DFT results

reaction 2 Ru(Me-amd)2(CO)2(g) + 9 SiH2Cl2(g) → Ru2Si3(s) + 6 SiHCl3(g) + 4 CH3NCCH2(g) + 4 HCN(g) + 4 CO(g) + 12 H2(g), Me-amd: N,N'-dimethylacetamidinate | rev-vdW-DF2 (remark: this method missed its lab check, putting depositions too far uphill) | thermodynamic driving force as ΔG of reaction at 200 °C, each gas at 1 bar: -0.37 eV
reaction 50/3 CuAl2(s) + [Cu(Me-amd)]2(g) → 8/3 Al4C3(s) + 56/3 CuAl(s) + 4 AlN(s) + 9 H2(g), Me-amd: N,N'-dimethylacetamidinate | optB88-vdW//rev-vdW-DF2 (remark: this method missed its lab check, putting depositions too far uphill) | thermodynamic driving force as ΔG of reaction at 200 °C, each gas at 1 bar: -22.48 eV | thermodynamic driving force as ΔG of reaction at 300 °C, each gas at 1 bar: -23.10 eV | thermodynamic driving force as ΔG of reaction at 400 °C, each gas at 1 bar: -23.72 eV